Computed values

Compound	Symmetry	Case	Functional	Remark	Result
amorphous In-Ga-O with In:Ga = 1:2	-	Ga atom (bonded to 4 O; to 5 O without the defect; 2.70 Å from the defect) at an O vacancy holding two H (charge +2; as one H on metal and a hydroxyl; the missing O was bonded to 2 In and 1 Ga; nearest metals Ga at 1.9 Å, In at 2.3 Å, In at 2.4 Å, In at 3.4 Å and Ga at 3.5 Å)	HSE06 on r²SCAN geometries	such values missed their lab check; a learned potential made the glass; includes a lasting rearrangement of the glass; the sign means little, as η is near 1	quadrupole coupling C_Q of ⁷¹Ga -29.6 MHz
Ru	P63/mmc, hexagonal	Cu_Ru + N_i defect complex, cell with 96 lattice sites, defect–defect distance 4.46 Å, 1 bridging host atom, N 6-fold coordinated to Ru	RPBE on rescaled r²SCAN geometries	not checked against measurements; may not be converged with the k-mesh	binding energy (positive if they attract) 0.029 eV
HfZrO4	Pc, monoclinic	Zn on the Hf site, N↑ − N↓ equivalent to 0 μB at q = 0 and 1 μB at q = -1	DFT-HSE06	one charge is never the lowest (negative U)	mass-weighted displacement ΔQ between the charge states (0/-1) 6.28 amu^½ Å; largest displacement of an atom between the charge states (0/-1) 1.06 Å
t-ZrO2	-	In on the Zr site	DFT-r2SCAN	-	Bader charge of the In atom (defect charge +1) 2.04 e
amorphous SiO2 between TiN(001) electrodes with 1.7 more O per nm²	-	Ti atom (bonded to 5 N at 2.02 to 2.14 Å and 1 H at 2.08 Å; bonded to the added H; in the electrode's outer plane) at H on O's site (2.0 Å into the amorphous SiO2 from the electrode's outer plane) in a stack	DFT-r2SCAN	one small model of the interface	Bader charge of Ti (ground state) 1.86 e
Br-covered Rh(111) at a coverage of 1.3 Br atoms/nm², starting from the clean surface	-	reaction HBr(g) → Br(surface) + 1/2 H2(g), A = 0.75 nm² per surface cell	rev-vdW-DF2//r²SCAN+rVV10	r2SCAN+rVV10 missed its lab check; its electronic state is in doubt; r2SCAN+rVV10's magnetism here may be an artefact	mean reaction energy (from zero up to this coverage) -1.71 eV
MgF2 (110) surface	-	reaction Mg(CF3COO)2* → Mg vacancy + Mg(CF3COO)2(g) at a top Mg atom (originally bonded to 5 F), A = 1.58 nm² per surface cell	ωB97M-V//r²SCAN+rVV10	not checked against measurements; a state may be metastable	desorption energy of the etch product 5.41 eV
titanium on the indium site near the interface of a-HfO2 on a-In3GaZn2O8	-	site in the amorphous In3GaZn2O8 film, 0.9 Å off interface 2, CN = 6 (O)	TASK	one site in one model; shallow levels aren't counted	stable charge across the gap of amorphous In3GaZn2O8 1 e
gas-phase dissociative ionization e⁻ + PtF(acac) → Pt(acac)⁺ + F + 2 e⁻	-	acac: acetylacetonato	PBE0-D3(BJ)//ωB97X-D3(BJ)	not checked against measurements	thermochemical threshold energy at 0 K 11.34 eV
gas-phase adduct of MoCl2F3 with HF preceding protonolysis to MoClF4 and HCl	-	calculated as a doublet	ωB97M-V//ωB97X-D3(BJ)	not checked against measurements	enthalpy at 298 K relative to the separated reactants -37.1 kJ/mol
diamond cubic Si	Fd-3m	interstitial Si, net spin 0 μB at charge +2 and 1 μB at charge +1	r²SCAN + one-dimensional multiphonon theory with HSE06 coupling	one charge is never the lowest (negative U); from an extrapolated curve; near or past the s-wave limit, so it only shows fast capture; such values missed their lab check badly, and real capture can be far faster	direct multiphonon capture cross-section at 300 K (electron capture at charge +2) 9.6e-13 cm²
(0001) face of beta-Si3N4 carrying 6.0 NH2 sites and 6.0 NH sites per nm²	-	band of the N-H stretch of hydrogen-bonded NH2 bonded to Si (the lower in wavenumber of 2 such; one mode per cell) at the reacting site before the step N-Hf(NH2)(NMe2)2* + NH3 → N-Hf(NH2)2(NMe2)* + HNMe2 (earlier: Hf(NMe2)4 binds at N-H and loses NMe2 as HNMe2, then NH3 replaces the grafted group's NMe2 with NH2, releasing HNMe2), A_cell = 1.5 nm²	rev-vdW-DF2	-	mean length of the stretching bonds 1.035 Å
alpha-Al2O3	-	Mo interstitial defect, N↑ − N↓ equivalent to 1 μB at q = -1 and 0 μB at q = -2	DD-r²SCAN + one-dimensional multiphonon theory with HSE06 coupling	one charge is never the lowest (negative U); such values missed their lab check badly, and real capture can be far faster	direct multiphonon capture cross-section at 300 K (electron capture at charge -1) 1.6e-19 cm²
reactant complex of the gas-phase oxidative addition CuCp + SiH2Cl2 → Cu(SiH2Cl)CpCl	-	total electron spin 0	r²SCAN-D4//ωB97X-D3(BJ)	not checked against measurements	enthalpy at 298 K relative to the separated reactants -137.1 kJ/mol
bare β-Ga2O3(010)	-	ordered monolayer of the carboxylic acid C13H26O2 (R-COOH → RCOO* + H*, R = dodecyl, H* on a surface anion), 4.37 molecules per nm², 3 per cell	BEEF-vdW on rev-vdW-DF2 geometries	this kind of calculation missed its lab check; such changes were mostly too negative	change in work function on coating (the step in the vacuum level, with no band bending) -1.64 eV
the gas-phase reaction [Ca(Me-amd)2]2 → 2 Ca(Me-amd)2	-	Me-amd: N,N'-dimethylacetamidinato	ωB97M-V//PBE0-D3(BJ)	not checked against measurements	Gibbs energy of reaction at 700 K and 1 bar 51 kJ/mol